We ran DFT (PBEsol) on Cu₂InGaSe₄ (I4̄) and found that its elastic stiffness coefficient c44 is 35.76 GPa, its Hill-averaged Poisson ratio is 0.328, its speed of sound (longitudinal, polycrystalline) is 4.205 km s⁻¹, its transverse wave speed cT in a polycrystalline solid is 2.129 km s⁻¹ and its elastic-constant Debye temperature TD is 250.5 K.
We ran SevenNet-l3i5 (machine-learned potential) on CaScSe₂ (R3̄m) and found that its elastic stiffness coefficient c44 is 40.99 GPa, its Hill-averaged Poisson ratio is 0.299, its speed of sound (longitudinal, polycrystalline) is 4.898 km s⁻¹, its transverse wave speed cT in a polycrystalline solid is 2.624 km s⁻¹ and its elastic-constant Debye temperature TD is 306.9 K.
We ran SevenNet-0 (machine-learned potential) on CuRh₂Zn (I4̄m2) and found that its elastic stiffness coefficient c44 is 76.74 GPa, its Hill-averaged Poisson ratio is 0.400, its speed of sound (longitudinal, polycrystalline) is 5.066 km s⁻¹, its transverse wave speed cT in a polycrystalline solid is 2.066 km s⁻¹ and its elastic-constant Debye temperature TD is 291.8 K.
When Ga₂GeTe (I4̄2d) is calculated with PET-OMat-S (machine-learned potential), the elastic stiffness coefficient c44 is 33.23 GPa, the frequency of the highest optical mode at Γ in the computed cell is 271.0 cm-1, the Hill-averaged Poisson ratio is 0.237, the speed of sound (longitudinal, polycrystalline) is 3.859 km s⁻¹, the transverse wave speed cT in a polycrystalline solid is 2.265 km s⁻¹ and the elastic-constant Debye temperature TD is 246.8 K.
We ran PET-OMat-S (machine-learned potential) on CuHg₂GaS₄ (I4̄2m) and found that its elastic stiffness coefficient c44 is 32.20 GPa, its frequency of the highest optical mode at Γ in the computed cell is 299.2 cm-1, its Hill-averaged Poisson ratio is 0.324, its speed of sound (longitudinal, polycrystalline) is 3.857 km s⁻¹, its transverse wave speed cT in a polycrystalline solid is 1.968 km s⁻¹ and its elastic-constant Debye temperature TD is 231.6 K.
We ran PET-OMat-S (machine-learned potential) on BaAg₂Ge₃ (P6/mmm) and found that its elastic stiffness coefficient c44 is 17.46 GPa, its Hill-averaged Poisson ratio is 0.323, its speed of sound (longitudinal, polycrystalline) is 3.480 km s⁻¹, its transverse wave speed cT in a polycrystalline solid is 1.781 km s⁻¹ and its elastic-constant Debye temperature TD is 208.8 K.
When MgSc₂HfO₆ (R3) is calculated with DFT (PBEsol), the elastic stiffness coefficient c44 is 80.15 GPa, the frequency of the highest optical mode at Γ in the computed cell is 663.0 cm-1, the Hill-averaged Poisson ratio is 0.297, the speed of sound (longitudinal, polycrystalline) is 7.032 km s⁻¹, the transverse wave speed cT in a polycrystalline solid is 3.781 km s⁻¹ and the elastic-constant Debye temperature TD is 557.2 K.
We ran HSE12s+SOC on Cs₂RbPF₆ (Fm3̄m) and found that its elastic stiffness coefficient c44 is 8.17 GPa, its Hill-averaged Poisson ratio is 0.336, its speed of sound (longitudinal, polycrystalline) is 3.486 km s⁻¹, its transverse wave speed cT in a polycrystalline solid is 1.732 km s⁻¹ and its elastic-constant Debye temperature TD is 212.3 K.
We ran SevenNet-0 (machine-learned potential) on LiCdBiF₆ (P3) and found that its elastic stiffness coefficient c44 is 34.00 GPa, its Hill-averaged Poisson ratio is 0.324, its speed of sound (longitudinal, polycrystalline) is 3.878 km s⁻¹, its transverse wave speed cT in a polycrystalline solid is 1.977 km s⁻¹ and its elastic-constant Debye temperature TD is 284.4 K.
We ran DFT (PBEsol) on CdPbAs₂ (I4̄2d) and found that its elastic stiffness coefficient c44 is 26.02 GPa, its Hill-averaged Poisson ratio is 0.329, its speed of sound (longitudinal, polycrystalline) is 3.352 km s⁻¹, its transverse wave speed cT in a polycrystalline solid is 1.691 km s⁻¹ and its elastic-constant Debye temperature TD is 182.8 K.
We ran BEEF-vdW on MgRhCuSn (F4̄3m) and found that its elastic stiffness coefficient c44 is 64.45 GPa and its Hill-averaged Poisson ratio is 0.367.
When Cu₃MoAs₂ (P4̄m2) is calculated with PET-OMat-S (machine-learned potential), the elastic stiffness coefficient c44 is 25.89 GPa, the Hill-averaged Poisson ratio is 0.366, the speed of sound (longitudinal, polycrystalline) is 4.643 km s⁻¹, the transverse wave speed cT in a polycrystalline solid is 2.137 km s⁻¹ and the elastic-constant Debye temperature TD is 291.0 K.
Experiment gives As (R-3m) a C44 of 22.6 GPa (α-As) and a Debye temperature of 275 K. When gray As is calculated with DFT (PBEsol), the elastic stiffness coefficient c44 is 50.89 GPa, the Hill-averaged Poisson ratio is 0.221, the speed of sound (longitudinal, polycrystalline) is 4.264 km s⁻¹, the transverse wave speed cT in a polycrystalline solid is 2.553 km s⁻¹ and the elastic-constant Debye temperature TD is 305.3 K.
When TiTaNb₂N₄ (P4mm) is calculated with PET-OMat-S (machine-learned potential), the elastic stiffness coefficient c44 is 68.73 GPa, the Hill-averaged Poisson ratio is 0.321, the speed of sound (longitudinal, polycrystalline) is 6.974 km s⁻¹, the transverse wave speed cT in a polycrystalline solid is 3.580 km s⁻¹ and the elastic-constant Debye temperature TD is 542.1 K.
We ran SevenNet-0 (machine-learned potential) on Ti₂CuB₂ (P4/mbm) and found that its elastic stiffness coefficient c44 is 131.7 GPa, its Hill-averaged Poisson ratio is 0.296, its speed of sound (longitudinal, polycrystalline) is 7.502 km s⁻¹, its transverse wave speed cT in a polycrystalline solid is 4.040 km s⁻¹ and its elastic-constant Debye temperature TD is 606.6 K.
We ran rVV10 on Ge₂ScSbSe₅ (R3m) and found that its elastic stiffness coefficient c44 is 12.37 GPa and its Hill-averaged Poisson ratio is 0.301.